[r²SCAN+rVV10] amorphous HfO2 with 6.7 OH per 100 Å² of surface, reaction O-H* + HfCl4 → O-HfCl3* + HCl at a full inhibitor layer of ethanethiol (bound by EtSH + OH* → C2H5S* + H2O; 3.3 per nm²), less one molecule per cell,, 1.19 nm² surface unit cell (remark: one patch of a glass that a learned potential made): Bader charge of the reacting Hf atom at the transition state = 2.48 e, Bader charge of the reacting Cl atom at the transition state = -0.37 e